## hexagonal-diamond Ge (space group P63/mmc), +2.4% uniaxial strain along [11-20], other dimensions held
DFT (PBE) results
strain energy Es: 4.766 meV/atom
axial stress under uniaxial loading (tensile positive): 2.668 GPa

## orthorhombic TiVSi4 (space group F222), -2% (100) biaxial strain
PET-OMAD-S (machine-learned potential) results
strain energy Es: 13.58 meV/atom
mean in-plane stress (negative in compression): -8.575 GPa

## Al3InN4 (space group Cm), -0.75% uniaxial strain along [010]
DFT (PBEsol) results
strain energy Es: 0.567 meV/atom
axial stress under uniaxial loading (tensile positive): -1.993 GPa

## CuAu-ordered Al0.5Ga0.5As (space group P-4m2), +0.5% [100] uniaxial strain
GFN1-xTB (tight binding) results
strain energy Es: 0.140 meV/atom
axial stress under uniaxial loading (tensile positive): 0.392 GPa

## h-boron nitride (space group P63/mmc), +1% (0001) biaxial strain
r²SCAN+rVV10 results
strain energy Es: 5.681 meV/atom
mean in-plane stress (negative in compression): 10.77 GPa

## monoclinic ordered Sn0.75Ge0.25O (space group Cm), -1% [001] uniaxial strain
rev-vdW-DF2 results
strain energy Es: 0.317 meV/atom
axial stress under uniaxial loading (tensile positive): -0.353 GPa

## monoclinic disodium carbonate, +3% (001) biaxial strain
DFT (PBEsol) results
strain energy Es: 7.001 meV/atom
mean in-plane stress (negative in compression): 3.159 GPa

## orthorhombic ordered In0.5Ga0.5Sb0.25P0.75 (space group Cmm2), sheared by +5.4% between the [100] and [010] axes
DFT (PBE) results
strain energy Es: 5.213 meV/atom
stress in shear: 1.205 GPa

## rhombohedral ordered Mg0.5Zn0.5SnO3 (space group R3), +2% (0001) biaxial strain
PET-OMat-S (machine-learned potential) results
strain energy Es: 9.298 meV/atom
mean in-plane stress (negative in compression): 6.181 GPa

## tetragonal Cs2SbCl6 (space group I41/amd), -1.5% (100) biaxial strain
MACE-MPA-0 (machine-learned potential) results
strain energy Es: 0.709 meV/atom
mean in-plane stress (negative in compression): -0.207 GPa

## zinc-blende AlP (space group F-43m), +1.5% biaxial strain in the (001) plane
RPBE results
strain energy Es: 3.596 meV/atom
mean in-plane stress (negative in compression): 1.811 GPa

## cristobalite-type germanium(IV) oxide (space group P41212), -0.8% (110) biaxial strain
PBE+D3(BJ) results
strain energy Es: 0.342 meV/atom
mean in-plane stress (negative in compression): -0.382 GPa

## CaLaAuSi3 (space group Amm2), -2.25% biaxial strain in the (001) plane
DFT-LDA results
remark: doubtful
strain energy Es: 9.842 meV/atom

## orthorhombic ZnSiN2 (space group Pna21), -1.5% uniaxial strain along [010]
PBE+D3(BJ) results
strain energy Es: 2.067 meV/atom
axial stress under uniaxial loading (tensile positive): -4.296 GPa

## rhombohedral MgGeO3 (magnesium metagermanate) (space group R32), (11-20) biaxial strain, ε∥ = +1.6%, ε⊥ = 0
r2SCAN meta-GGA results
strain energy Es: 6.419 meV/atom
mean in-plane stress (negative in compression): 7.018 GPa

## monoclinic GaAl2As2P (space group Cm), +3.6% [100] uniaxial strain
PET-OMAD-S (machine-learned potential) results
strain energy Es: 10.24 meV/atom
axial stress under uniaxial loading (tensile positive): 4.147 GPa

## orthorhombic ordered Mg0.25Zn0.75O (space group Amm2), -1.2% (010) biaxial strain
rigid-ion Morse (force field) results
strain energy Es: 2.403 meV/atom
mean in-plane stress (negative in compression): -2.641 GPa

## orthorhombic W2MoO9 (space group Cmmm), -1.5% (001) biaxial strain
PET-OMat-S (machine-learned potential) results
strain energy Es: 9.621 meV/atom
mean in-plane stress (negative in compression): -6.818 GPa

## Co2PdNiGe4 (space group Pm), +1.5% biaxial strain in the (001) plane, other dimensions held
PET-MAD-S 1.6 (machine-learned potential) results
strain energy Es: 8.421 meV/atom
mean in-plane stress (negative in compression): 4.630 GPa

## SiGe (space group P-3m1), +1.5% biaxial strain in the (0001) plane
GFN1-xTB (tight binding) results
strain energy Es: 5.195 meV/atom
mean in-plane stress (negative in compression): 2.334 GPa

## monoclinic Pt4Pd (space group C2/m), +1% (001) biaxial strain
MACE-MPA-0 (machine-learned potential) results
strain energy Es: 1.998 meV/atom
mean in-plane stress (negative in compression): 2.012 GPa

## rhombohedral barium metatitanate, -2% (0001) biaxial strain
MACE-MPA-0 (machine-learned potential) results
strain energy Es: 10.54 meV/atom
mean in-plane stress (negative in compression): -6.604 GPa

## trigonal ordered In0.25Ga0.75Se0.75S0.25 (space group P3m1), +0.8% (0001) biaxial strain
PBE+D3(BJ) results
strain energy Es: 0.880 meV/atom
mean in-plane stress (negative in compression): 0.804 GPa

## WTiNb2O8 (space group Pm), -0.5% uniaxial strain along [001]
PET-OMat-S (machine-learned potential) results
strain energy Es: 0.137 meV/atom
axial stress under uniaxial loading (tensile positive): -0.716 GPa

## wurtzite ZnTe (space group P63mc), -3% uniaxial strain along [0001]
r2SCAN meta-GGA results
strain energy Es: 8.070 meV/atom
axial stress under uniaxial loading (tensile positive): -2.883 GPa

## orthorhombic CrWB2 (space group Amm2), (100) biaxial strain, ε∥ = +2.4%, ε⊥ = 0
PET-OMat-S (machine-learned potential) results
strain energy Es: 21.89 meV/atom
mean in-plane stress (negative in compression): 14.66 GPa

## tetragonal Cu2OSe (space group P-4m2), +0.8% (001) biaxial strain
PET-OMat-S (machine-learned potential) results
strain energy Es: 0.632 meV/atom
mean in-plane stress (negative in compression): 0.837 GPa

## vacancy-ordered double perovskite Rb2TeCl6 (space group Fm-3m), -3.6% biaxial strain in the (001) plane
PET-MAD-S 1.6 (machine-learned potential) results
strain energy Es: 6.914 meV/atom
mean in-plane stress (negative in compression): -1.156 GPa

## trigonal HfTiMoN3 (space group P3m1), -4.5% (11-20) biaxial strain
PET-OMat-S (machine-learned potential) results
strain energy Es: 51.51 meV/atom
mean in-plane stress (negative in compression): -20.34 GPa

## Re3Te2Se2Br, ultrathin sheet, isotropic in-plane strain of +0.5%
DFT (PBE) results
strain energy Es: 0.161 meV/atom
average in-plane stress σ2D (+ tensile, − compressive): 0.405 N/m

## zinc-blende InP (space group F-43m), -3% biaxial strain in the (001) plane
GFN1-xTB (tight binding) results
strain energy Es: 12.18 meV/atom
mean in-plane stress (negative in compression): -2.474 GPa

## Mg3ZnO4 (space group R-3m), +1% uniaxial strain along [0001]
SevenNet-0 (machine-learned potential) results
strain energy Es: 0.747 meV/atom
axial stress under uniaxial loading (tensile positive): 2.439 GPa